First-principles data

cubic Li2MgTl [F-43m, No. 216] by DFT-r2SCAN → net magnetization 0.00 μB per atom
rhombohedral LiLaP2Se6 [R3, No. 146] by r2SCAN+D4 → net magnetization 0.00 μB per atom
orthorhombic NaCdVO4 [Cmcm, No. 63] by DFT-r2SCAN → net magnetization 0.00 μB per atom
tetragonal LaScSi [I4/mmm, No. 139] by DFT-PBE → net magnetization 0.00 μB per atom
orthorhombic NiFe2O4 (nickel ferrite) [Ima2, No. 46] by r2SCAN+U → net magnetization 1.14 μB per atom; vs experimental value: NiFe2O4 (spinel, Fd-3m): saturation moment per atom 0.329 μB (low temperature)
LaIrSe2S [Pnma] by r2SCAN+rVV10 → net magnetization 0.00 μB per atom
LuAlB4 [Cmmm] by DFT-PBE → net magnetization 0.00 μB per atom
monoclinic LiYS2 [Cm, No. 8] by DFT-r2SCAN → net magnetization 0.00 μB per atom
orthorhombic Ir2Zn3Sn [Cmcm, No. 63] by DFT-r2SCAN → net magnetization 0.00 μB per atom
hexagonal Cu4S5 [P6_3/mmc, No. 194] by DFT-PBE → net magnetization 0.00 μB per atom
RbScO2 [P63/mmc] by r2SCAN+rVV10 → net magnetization 0.00 μB per atom
body-centered cubic molybdenum by DFT-r2SCAN → net magnetization 0.00 μB per atom